Computed values

SiH2I2 adsorbed on Si-terminated IrSi(011) (axes b < a < c) precovered with 2.5 CH2CHCH2 per nm², 1.57 nm² cell; RPBE//rev-vdW-DF2 (remark: the same calculation in rev-vdW-DF2 missed its lab check on clean surfaces; it may split as it lands); adsorption energy (negative if bound): 0.28 eV
the gas-phase oxidative addition Mo(EtCp)2 + H2O → MoH(EtCp)2(OH); PW6B95-D3(BJ)//ωB97X-D3(BJ) (remark: the same calculation in ωB97M-V missed its lab check on transition metals' reaction enthalpies); reaction enthalpy at 298 K: -95.6 kJ/mol
tetragonal rutile tin dioxide, bismuth substituting for tin (Bi_Sn), in its lowest form at each charge; DD-r²SCAN (remark: not checked against measurements); relaxation volume (charge 0): 8.7 Å³
unpassivated Si0.5Ge0.5(100), p(2×2) buckled-dimer reconstruction, etch step SF6(g) → 2 F (each on 1 Si) + SF4 (on 1 Ge), where the SF4 is held only through its F, with no bond from its S to the surface (SF6 breaking its S-F bond), 1.22 nm² cell; r²SCAN+rVV10 (remark: one random arrangement of the alloy); zero-point correction to the activation barrier (from the adsorbed state): -0.07 eV; zero-point correction to the transition-state energy (relative to the separated reactants): -0.07 eV; zero-point correction to the adsorption energy before reaction: 0 eV; zero-point correction to the reaction energy (from the separated reactants to the product): -0.10 eV
the reaction CH3C(CH3)CH3* → CH3C(CH2)CH3* + H* on Si-terminated tetragonal WSi2(112) precovered with 14.5 Si per nm², 1.24 nm² cell; harmonic transition-state theory on rev-vdW-DF2 (remark: this method missed its lab check on clean surfaces' barriers; the surface itself rearranges; an adsorbed state may be short-lived; the layer rearranges into a lower form than its reference; the search may have missed a lower arrangement of the layer); log10 of the backward rate constant in s⁻¹ (300 °C, per site at unit coverages): -6.0
BCl3 adsorbed on bare InAs(110), coverage 0.64 per nm², intact; rev-vdW-DF2//r²SCAN+rVV10 (remark: the same calculation in r2SCAN+rVV10 missed its lab check); adsorption energy (negative if bound): -0.96 eV
Ga-Zn-O in the amorphous phase (Ga:Zn at. ratio 2:1), Zn atom (neighbours O at 1.93, 1.93, 2.05 and 2.25 Å; nearest metal Ga at 3.03 Å; 3.75 Å from the defect) at interstitial H (charge +1; as a hydroxyl; nearest metals Ga at 2.5 Å, Ga at 2.6 Å, Ga at 2.7 Å, Zn at 2.9 Å and Ga at 2.9 Å); DFT (r2SCAN) (remark: such values missed their lab check; a learned potential made the glass; includes a lasting rearrangement of the glass; the sign means little, as η is near 1); quadrupole coupling C_Q of ⁶⁷Zn: -29.2 MHz; field-gradient asymmetry η: 0.99
the reaction Co(acac)3* → Co(acac)2* + acac* on Si-terminated CoSi2(111) precovered with 4.0 Si per nm², 1.49 nm² cell, acac: acetylacetonate; harmonic transition-state theory on r²SCAN+rVV10//rev-vdW-DF2 (remark: the same calculation in rev-vdW-DF2 missed its lab check on clean surfaces' barriers; the surface itself rearranges; DFT didn't follow the whole path); log10 of the backward rate constant in s⁻¹ (300 °C, per site at unit coverages): -3.8
zinc-blende boron phosphide in F-43m, potassium substituting for boron (K_B), with the pure elements as reservoirs; hybrid DFT (HSE06) (remark: not converged with the cell's size; not checked against measurements); formation energy with Fermi level in mid gap: 9.54 eV; most stable charge with Fermi level in mid gap: 0.00 e; formation energy with Fermi level at valence band top (charge +1): 8.74 eV; formation energy with Fermi level at valence band top (charge 0): 9.54 eV; formation energy with Fermi level at valence band top (charge -1): 10.67 eV; formation energy with Fermi level at valence band top (charge -2): 12.32 eV
SiO2 on Si0.75Ge0.25(001) strained to Si, O atom (bonded to 2 Si at 1.59 to 1.70 Å with an angle of 163°; 2.4 Å from the defect's centre; 0.4 Å into the Si0.75Ge0.25 from the interface) at a Ge vacancy (charge -1; spin moment 1 μB; 2.1 Å into the Si0.75Ge0.25 from the interface) in a stack; PBEsol ΔSCF on HSE06 geometries (remark: atoms' shifts narrowly missed their lab check; one small model of the interface; the alloy is an ordered stand-in; the mean of any spin-split line; includes this model's interface dipole); core-level O 1s binding-energy shift (relative to the mean line inside the amorphous SiO2 without the defect): -2.03 eV
CO on Al/Ni-terminated NiAl(110) with 4.3 preadsorbed Al(CH3) per nm², 0.94 nm² cell; r²SCAN+rVV10//rev-vdW-DF2 (remark: the same calculation in rev-vdW-DF2 missed its lab check on clean surfaces); adsorption energy (negative if bound): -1.50 eV; change in adsorption energy from the clean surface (positive if weaker): -0.04 eV
Ta(110) with 0.8×10¹⁴ F/cm² on its terrace, etch step *TaO + *F → TaOF(g) (the Ta is an adatom, and takes F from the terrace), 1.23 nm² cell; r²SCAN+rVV10; Ta-F distance at the transition state (a bond that the reaction forms): 2.37 Å; Ta-F distance at the transition state (a bond that the reaction breaks, shorter of two): 2.63 Å; Ta-F distance at the transition state (a bond that the reaction breaks, longer of two): 4.12 Å; lower bound on the transition state's imaginary frequency: 135 cm-1